{"formula": "Zn2Hg2OF6", "sg": "#227", "case": "neutral Ar at an interstitial site, 44 atoms per supercell", "xc": "r²SCAN", "maximum host-atom displacement Δr_max [angstrom]": 0.661}
{"formula": "GaMgNO (100)", "sg": "#29", "case": "d_slab = 5.6 Å", "xc": "GGA-PBEsol", "calculated Eg [eV]": 1.76}
{"formula": "LaAt3", "case": "I substituting for At (2-fold site) in a sheet, 1 in 24", "xc": "DFT-LDA", "remark": "doubtful: it includes the strain energy of another functional's geometry", "ΔE_sub [eV]": -0.59}
{"formula": "WSnCdO6 (100)", "sg": "#102", "case": "d_slab = 7.3 Å", "xc": "HISS", "ionization potential [eV]": 9.24}
{"formula": "ordered Al1.5Ga0.5Se2Te0.5S0.5", "sg": "#6", "xc": "HSE", "formation energy [eV atom⁻¹]": -0.88}
{"formula": "AlYGeO5", "sg": "#55", "case": "Si substitutional on Al, substituted fraction x = 1/4", "xc": "r²SCAN", "ΔE_sub [eV]": 3.54}
{"formula": "PdTa5", "sg": "#123", "xc": "r²SCAN+SOC", "density of states within about 0.2 eV of the Fermi energy [states/eV per atom]": 0.933}
{"formula": "RhIr3 (111)", "sg": "#221", "case": "d_slab = 17.6 Å", "xc": "HSE", "work function [eV]": 5.37}
{"formula": "Au2Nb (001)", "sg": "#63", "case": "d_slab = 12.0 Å", "xc": "r²SCAN", "surface energy σ [J m⁻²]": 1.12}
{"formula": "ScZr2Rh4Zn", "sg": "R-3m", "case": "Li substituting for Zn, 1 in 4", "xc": "GGA-PBEsol", "ΔE_sub [eV]": 0.33}
{"formula": "SnPd6Te2", "sg": "#189", "xc": "SevenNet-l3i5 (machine-learned potential)", "arithmetic mean of the Voigt and Reuss shear moduli [GPa]": 19.32, "Hill-averaged Young's modulus [GPa]": 55.24, "C11 [GPa]": 184.5, "C12 [GPa]": 140.9, "C13 [GPa]": 117.8, "C33 [GPa]": 125.0}
{"formula": "Mg4SnSiO8", "sg": "P3m1", "case": "neutral Mg vacancy (site 2 of 2), 42-atom cell", "xc": "HSE", "average outward breathing displacement of the defect's nearest neighbours [angstrom]": 0.144, "maximum host-atom displacement Δr_max [angstrom]": 0.180}
{"formula": "MoNb2AlC3", "sg": "Cm", "xc": "DFT-LDA", "calculated Eg [eV]": 0.00}
{"formula": "Pt4Fe3Ti2", "sg": "#12", "xc": "GGA-PBEsol", "net magnetization [μ_B/atom]": 0.83}
{"formula": "scheelite scandium vanadate", "case": "Ni substitutional on vanadium, substituted fraction x = 1/4", "xc": "r²SCAN", "ΔE_sub [eV]": 9.10}
{"formula": "Ca7In3O2", "sg": "Cmmm", "case": "neutral In vacancy (next to 10 Ca and 2 In), 24-atom cell, from the pure elements", "xc": "GGA-PBEsol", "remark": "doubtful: it relaxed to a cell whose proportions differ from the given one's by over 8%", "formation energy E_f [eV]": 2.31}